DFT results

Within HISS+SOC, Ba2CuNiGe6 (Amm2) is found to have a computed bandgap of 0.0 eV. Within HSE06, ordered Ta₀.₅Nb₀.₅SiAs (P4mm, No. 99) is found to have an enthalpy of formation of -0.7 eV/atom. Within HSE06+D3, AlSCl (P3m1, No. 156) (uniaxial strain ∥ [11̄00]: +1.5%) is found to have an average lateral strain of -0.341 %. B₄N₂PAs (R3m, No. 160) (ε = -1.5% along [0001], all other strain components zero) was studied in PET-MAD-S 1.6 (machine-learned potential), where its strain energy per atom equals 3.937 meV atom⁻¹ and its longitudinal stress in uniaxial tension (+) or compression (−) equals -9.352 GPa. AgZnCl₃ (Cmc2₁, No. 36) was studied in r2SCAN+D3(BJ) (remark: without LO-TO splitting), where its maximum zone-center phonon frequency (no LO-TO splitting) equals 319 cm⁻¹. TaHfMo₄ (P3̄m1, No. 164) was studied in PBEsol (remark: without LO-TO splitting), where its maximum zone-center phonon frequency (no LO-TO splitting) equals 227 cm⁻¹. Within PET-OMAD-S (machine-learned potential), TaNb4Mo (Cmmm) (-1% uniaxial strain along [100]) (remark: without LO-TO splitting) is found to have a maximum zone-center phonon frequency (no LO-TO splitting) of 225 cm⁻¹. Ag₂In₃ (P3̄m1, No. 164) was studied in HSEsol, where its softest optical mode frequency at q = 0 (negative if unstable) equals 54.39 cm⁻¹. Hf₂N₂S (P3̄m1, No. 164) (uniaxial strain ∥ [0001]: +0.75%) was studied in N12, where its strain energy per atom equals 0.456 meV atom⁻¹ and its longitudinal stress in uniaxial tension (+) or compression (−) equals 1.740 GPa. ordered Sc₀.₅Al₀.₅N (R3m, No. 160) (fixed GaAlN₂ cell) was studied in PBEsol, where its hole effective mass (harmonic mean over directions) equals 3.063 mₑ. Within r²SCAN, Ta₃V₂CN₄ (P6̄m2, No. 187) is found to have a density of states N(E) averaged over approximately E_F ± 0.2 eV of 0.380 states/eV per atom. Within TASK, In₂Ga₂BN₅ (I4̄m2, No. 119) is found to have a hole effective mass (harmonic mean over directions) of 0.359 mₑ. Within AM05, V₆Mo₃Mn₂Cr (Cmmm, No. 65) (remark: doubtful: it includes the strain energy of another functional's geometry) is found to have a ΔE_mix vs. P4/mmm V₂MoCr and P4/mmm V₂MoMn of -6.800 meV atom⁻¹. Pb₃MgSe₄ (R3̄m, No. 166) was studied in PBEsol (remark: doubtful), where its κ_L (⊥ c, 300 K) equals 0.980 W m⁻¹ K⁻¹ and its lattice thermal conductivity κ_L along c at 300 K equals 1.194 W m⁻¹ K⁻¹. Within PBEsol, Sc₂S (P3̄m1, No. 164) is found to have an intrinsic resistivity at 300 K of 46 uOhm cm. Within PBEsol, SrBi₂ZrO₆ (R3̄, No. 148) is found to have an elastic constant C33 of 117.7 GPa, an elastic constant C44 of 39.45 GPa, a VRH Poisson's ratio of 0.268, an isotropic aggregate V_P of 4.291 km s⁻¹, a transverse sound velocity v_t of the polycrystalline aggregate of 2.415 km s⁻¹ and a Debye characteristic temperature from elastic data of 316.8 K. ordered Mg₀.₅Zn₀.₅Se (P4̄m2, No. 115) (pressurized to 2 GPa) was studied in HSE03, where its computed bandgap equals 2.8 eV. hexagonal-diamond Ge (P63/mmc) (+1% uniaxial strain along [1-100]) was studied in PBEsol, where its softest optical mode frequency at q = 0 (negative if unstable) equals 50.05 cm⁻¹. Cs4AuI2Cl (P2/m) was studied in PBEsol, where its atomic volume equals 49 Å³ per atom. Within WC, LiNaHgF₆ (P312, No. 149) is found to have a density of states N(E) averaged over approximately E_F ± 0.2 eV of 0.888 states/eV per atom. Within r²SCAN, Sc₂ZnSnO₆ (R3, No. 146) (remark: without LO-TO splitting) is found to have a maximum zone-center phonon frequency (no LO-TO splitting) of 650 cm⁻¹. ordered Mg₀.₈₇₅Hg₀.₁₂₅O (Cmmm, No. 65) was studied in PBEsol, where its transverse sound velocity v_t of the polycrystalline aggregate equals 4.269 km s⁻¹ and its Debye characteristic temperature from elastic data equals 652.2 K. VRuPtAu (Pmmm) was studied in PBEsol+SOC, where its net magnetization equals 0.1 Bohr magnetons per atom. ordered Ga₀.₄Al₀.₆P₀.₂Sb₀.₈ (R3m, No. 160) (applied [0001]–[112̄0] shear of +4.5%) was studied in MACE-MPA-0 (machine-learned potential) (remark: without LO-TO splitting), where its maximum zone-center phonon frequency (no LO-TO splitting) equals 385 cm⁻¹.